Within r²SCAN, Si on Ga's site in β-Ga2O3 (space group C2/m) (charge +1, on the Ga site with 4 O at 1.84 to 1.87 Å, atom: O with 1 Si at 1.66 Å and 1 Ga at 2.07 Å, 1.7 Å from the defect) is found to have a ground-state Bader charge of O of -1.51 e and a shift in the QTAIM atomic charge of O from its value in the defect-free crystal of -0.20 e.
A nearest-neighbor V_Ge–F_O pair in rutile GeO2 (space group P42/mnm) (charge -3, atom: O with 2 Ge at 1.75 to 1.76 Å, 2.0 Å from the defect) was studied in r²SCAN, where its ground-state Bader charge of O equals -1.27 e and its shift in the QTAIM atomic charge of O from its value in the defect-free crystal equals 0.02 e.
A surface O atom (bonded to H and Si, and to Zr of the adsorbate; level with the adsorbate-free surface's top heavy atom) beside the adsorbed product of the step O-Zr(NMe2)3* → O-ZrH(NMe2)2* + MeN=CH2 (earlier: Zr(NMe2)4 binds at O-H and loses NMe2 as HNMe2) on (101) face of alpha-cristobalite SiO2 carrying 4.9 hydroxyls per square nanometre as single silanols (surface concentration Γ = 0.61 nm⁻²) was studied in r²SCAN on r²SCAN+rVV10 geometries (remark: the product may have lower forms), where its ground-state Bader charge of O equals -1.54 e and its Bader charge on core-ionised O, counting the hole's positive charge equals -0.93 e.
A surface O atom (bonded to 2 Al, and to Si of the adsorbate; 0.1 Å above the adsorbate-free surface's top heavy atom) beside reacted SiH2Cl2 (split into SiH2 (on O) and 2 × Cl (on Al)) on bare (0001) surface of α-Al2O3 (surface concentration Γ = 0.73 nm⁻²) was studied in r²SCAN on r²SCAN+rVV10 geometries (remark: other products may be lower), where its ground-state Bader charge of O equals -1.68 e and its Bader charge on core-ionised O, counting the hole's positive charge equals -0.97 e.
An O atom (bonded to 1 Ti at 1.87 Å and 2 Zr at 2.14 to 2.25 Å; 2.0 Å into the amorphous ZrO2 from the electrode's outer plane) in a stack of TiN(001)/amorphous ZrO2/TiN(001) with an excess of 5.2 O atoms nm⁻² was studied in r²SCAN (remark: one small model of the interface), where its ground-state Bader charge of O equals -1.27 e and its number of electrons gained by the core-ionized atom in bands within ~1 eV of EF equals 0.00.
A surface O atom (bonded to Zn and Ga, and to B of the adsorbate; 0.5 Å below the adsorbate-free surface's top heavy atom) beside reacted B2H6 (split into B2H5 (on O) and H (on Ga)) on am-InGaZnO4 with a surface OH concentration of 6.9 per nm² (surface concentration Γ = 0.86 nm⁻²) was studied in r²SCAN on r²SCAN+rVV10 geometries (remark: one small patch, and a learned potential made the glass; the surface is metastable, as it has a lower form; other products may be lower), where its ground-state Bader charge of O equals -1.47 e and its Bader charge on core-ionised O, counting the hole's positive charge equals -0.88 e.
A surface O atom (bonded to 2 Zn, and to Hf of the adsorbate; 0.3 Å above the adsorbate-free surface's top heavy atom) beside the adsorbed product of the step Hf(NMe2)4 → Hf(NMe2)3* + NMe2* on ZnO(10-10) (wurtzite, clean surface) (surface concentration Γ = 0.75 nm⁻²) was studied in r²SCAN on r²SCAN+rVV10 geometries (remark: the product may have lower forms), where its ground-state Bader charge of O equals -1.29 e and its Bader charge on core-ionised O, counting the hole's positive charge equals -0.81 e.
Within r²SCAN on r²SCAN+rVV10 geometries, an O atom (bonded to N, and to Hf of the surface) of intact adsorbed N2O on hydroxylated m-HfO2(-111) slab with 2.3 singly coordinated and 2.3 bridge-bonded OH groups per nm² of surface (surface concentration Γ = 0.76 nm⁻²) (remark: less sure, as electrons probably drifted into a level that the hole pulls down) is found to have a Bader charge on core-ionised O, counting the hole's positive charge of -0.27 e and an adsorbate's uptake of Bader electrons in response to core ionisation (overstates the charge transfer) of 0.17.
An O atom (bonded to 1 Nb at 1.80 Å and 1 Ti at 1.97 Å with an angle of 122°; bonded to the added Nb; 1.9 Å into the monoclinic HfO2(010) from the electrode's outer plane) at Nb on Hf's site (2.9 Å into the monoclinic HfO2(010) from the electrode's outer plane) in a stack of monoclinic HfO2(010) slab contacted on both sides by TiN(001), with a surplus of 3.7 O atoms nm⁻² was studied in r²SCAN (remark: one small model of the interface), where its ground-state Bader charge of O equals -1.11 e and its number of electrons gained by the core-ionized atom in bands within ~1 eV of EF equals 0.01.
An O atom (bonded to H and Si, and to Ru of the surface) of intact adsorbed SiMe3(OH) on bare RuAl(110) surface (surface concentration Γ = 1.00 nm⁻²) was studied in r²SCAN on r²SCAN+rVV10 geometries, where its ground-state Bader charge of O equals -1.44 e, its Bader charge on core-ionised O, counting the hole's positive charge equals -0.98 e and its adsorbate's uptake of Bader electrons in response to core ionisation (overstates the charge transfer) equals 0.42.
Within r²SCAN, a Ti_In center in bixbyite In2O3 (space group Ia-3) (charge state +1, at the In site coordinated by 6 O at 2.13–2.23 Å) is found to have a ⟨q_Bader⟩ over 2 O atoms at 1.9 Å from the defect centre of -1.26 e, a ⟨q_Bader⟩ over 2 O atoms at 2.0 Å from the defect centre of -1.26 e, a ⟨q_Bader⟩ over 2 O atoms at 2.2 Å from the defect centre of -1.28 e, a ⟨q_Bader⟩ over 6 In atoms at 3.4 Å from the defect centre of 1.93 e, a ⟨q_Bader⟩ over 4 In atoms at 3.8 Å from the defect centre of 1.94 e and a Q_O (Bader, single atom at r = 4.3 Å from the defect centre) of -1.28 e.
Oxygen trapped by the nitrogen vacancy in TaN (space group P-6m2) (O with 6 Ta and 8 N neighbors) was studied in r²SCAN, where its q_Bader(O) equals -1.32 e and its O Bader volume equals 9.2 Å^3.
Within r²SCAN on r²SCAN+rVV10 geometries, an O atom (bonded to Ru) of intact adsorbed RuO4 on Mo(110), with half a layer of O in threefold hollows (2×1) (coverage 0.89 per nm²) (remark: partly dissociated, with a bond stretched by over 18%; at best metastable, as a reacted form is lower; a bond of the surface opens) is found to have a ground-state Bader charge of O of -0.57 e, a Bader charge on core-ionised O, counting the hole's positive charge of -0.48 e and an adsorbate's uptake of Bader electrons in response to core ionisation (overstates the charge transfer) of 0.97.
Within r²SCAN, a nearest-neighbor V_O–F_O pair in rutile SnO2 (charge state +1) is found to have a Q_O (Bader, single atom at r = 5.6 Å from the defect centre) of -1.29 e.
Within r²SCAN on r²SCAN+rVV10 geometries, an O atom (bonded to C, and to Zr of the surface; O-C 1.27 Å, O-surface Zr 2.20 Å) of intact adsorbed Mo(CO)6 on bare monoclinic ZrO2(-111) (coverage 0.75 per nm²) is found to have a ground-state Bader charge of O of -1.23 e, a Bader charge on core-ionised O, counting the hole's positive charge of -0.74 e and an adsorbate's uptake of Bader electrons in response to core ionisation (overstates the charge transfer) of 0.27.
A nearest-neighbor O_i–H_i pair in HfZrO4 (space group Pc) (ferroelectric orthorhombic phase with alternating (001) planes of Hf and Zr, q = -1, at the O site neighboring 2 Hf at 2.04–2.14 Å and 1 Zr at 2.17 Å) was studied in r²SCAN, where its Q_O (Bader, single atom at r = 0.7 Å from the defect centre) equals -1.32 e, its Q_O (Bader, single atom at r = 1.7 Å from the defect centre) equals -1.28 e, its Q_Hf (Bader, single atom at r = 1.8 Å from the defect centre) equals 2.64 e, its Q_Zr (Bader, single atom at r = 2.2 Å from the defect centre) equals 2.66 e, its Q_Hf (Bader, single atom at r = 2.7 Å from the defect centre) equals 2.63 e and its q_Bader(O) at 2.8 Å from the defect centre (mean of 2 atoms, lower-valued of 2 distinct sets there) equals -1.35 e.
A surface O atom (bonded to 5 La; 2.0 Å below the adsorbate-free surface's top heavy atom) beside the adsorbed product of the step HfCl4 → HfCl3* + Cl* on bare hexagonal La2O3(0001) (coverage 0.83 per nm²) was studied in r²SCAN on r²SCAN+rVV10 geometries (remark: the product may have lower forms), where its ground-state Bader charge of O equals -1.37 e.